{"formula": "LaPI", "sg": "No. 12", "xc": "vdW-DF3-opt2", "net spin moment [μB per atom]": 0.00}
{"formula": "Al4Mo5ReN12", "sg": "No. 38", "xc": "GGA-PBEsol", "net spin moment [μB per atom]": 0.00}